clean In<sub>0.5</sub>Ga<sub>0.5</sub>As(110) surface after uptake of 12.3 Cl atoms/nm², removal of one surface atom as InCl(g), in-plane supercell area: 1.46 nm2 | HSE06//r2SCAN+rVV10 (remark: not checked against measurements; a rebuilt layer, which a real surface needn't reach; an upper bound; the alloy is an ordered stand-in) | removal energy of the most easily removed site found, with surface species providing any ligands 1.49 eV
a-Ga-Zn-O (cation ratio Ga:Zn = 1:5), Ga atom (bonded to 5 O; to 4 O without the defect; 2.63 Å from the defect) at interstitial H (charge -1; as a hydroxyl; nearest metals Zn at 2.4 Å, Zn at 2.4 Å, Zn at 2.5 Å, Ga at 2.6 Å and Zn at 2.8 Å) | LAK on r2SCAN geometries (remark: such values missed their lab check; a learned potential made the glass; metals trap two of the electrons, and in HSE06 such forms are almost never as stable as charge +1; the sign means little, as η is near 1) | ⁷¹Ga QCC (C_Q) -14.8 MHz